DFT results

the gas-phase reaction Si(CH3)3(OCH3) + Si(NH2)(OSiH3)3 → Si(CH3)3(NH2) + Si(OCH3)(OSiH3)3 (second reactant: a molecular model of an amino group on oxide; surface modeled: silicon oxynitride) was studied in CCSD(T)//ωB97X-D3(BJ) (remark: not checked against measurements), where its reaction enthalpy at 298 K equals 0.5 kJ/mol.
Within r2SCAN+rVV10//PBE0-D3(BJ), the gas-phase reaction Al(Me-amd)I2 → AlI2 + Me-amd (Me-amd: N,N'-dimethylacetamidinate) (remark: not checked against measurements) is found to have a reaction enthalpy at 298 K of 472.8 kJ/mol.
the gas-phase reaction Fe(dmap)3 + H2O → Fe(OH)(dmap)2 + Hdmap (dmap: 1-dimethylamino-2-propoxo) was studied in PBE0-D3(BJ) (remark: not checked against measurements), where its reaction enthalpy at 298 K equals 9.3 kJ/mol and its reaction entropy at 298 K and 1 bar equals 55 J/(mol K).
the vapor-phase ligand metathesis of TaBr5 with AlI3 giving TaBr4I and AlBrI2 was studied in PW6B95-D3(BJ)//ωB97X-D3(BJ) (remark: not checked against measurements), where its reaction enthalpy at 298 K equals 0.7 kJ/mol.
the gas-phase reaction SiH2I2 → SiHI + HI was studied in ωB97M(2)//PBE0-D3(BJ), where its reaction enthalpy at 298 K equals 253.2 kJ/mol.
Within CCSD(T)//ωB97X-D3(BJ), the vapor-phase ligand metathesis of TiCl4 with SiH2Cl2 giving TiHCl3 and SiHCl3 (remark: not checked against measurements) is found to have a reaction enthalpy at 298 K of 80.9 kJ/mol.
the gas-phase silylation SiH(N(CH3)2)3 + SiH4 → CH3N(CH3)SiH(SiH3)N(CH3)CH3 + HN(CH3)2 was studied in ωB97M-V//ωB97X-D3(BJ) (remark: not checked against measurements), where its reaction enthalpy at 298 K equals 89.5 kJ/mol, its Gibbs energy of reaction at 100 °C and 1 bar equals 70.9 kJ/mol, its Gibbs energy of reaction at 200 °C and 1 bar equals 65.8 kJ/mol, its Gibbs energy of reaction at 300 °C and 1 bar equals 60.8 kJ/mol and its Gibbs energy of reaction at 400 °C and 1 bar equals 55.7 kJ/mol.
the gas-phase abstraction Ru(chd)(CO)3 + NH2 → Ru(cyclo[CH2CHCHCHCHCH])(CO)3 + NH3 (chd: 1,3-cyclohexadiene) was studied in r2SCAN-D4//ωB97X-D3(BJ) (remark: the same calculation in ωB97M-V missed its lab check on transition metals' reaction enthalpies), where its reaction enthalpy at 298 K equals -84.9 kJ/mol.
the vapor-phase ligand metathesis of ZrCl4 with BH3 giving ZrHCl3 and BH2Cl was studied in PW6B95-D3(BJ)//ωB97X-D3(BJ) (remark: not checked against measurements), where its reaction enthalpy at 298 K equals 99.3 kJ/mol.
Within r2SCAN-D4//ωB97X-D3(BJ), the gas-phase insertion Co(tmeda)Cl2 + SiCl2 → Co(SiCl3)(tmeda)Cl (tmeda: tetramethylethylenediamine) (remark: the same calculation in ωB97M-V missed its lab check on transition metals' reaction enthalpies) is found to have a reaction enthalpy at 298 K of -154.3 kJ/mol.
Within r2SCAN-D4//PBE0-D3(BJ), the gas-phase reaction SiCl3OCH3 → SiCl3O + CH3 (remark: not checked against measurements) is found to have a reaction enthalpy at 298 K of 376.8 kJ/mol.
Within CCSD(T)//PBE0-D3(BJ), the gas-phase reaction GaF3 + H2O → GaF2(OH) + HF (remark: not checked against measurements) is found to have a reaction enthalpy at 298 K of 10.3 kJ/mol.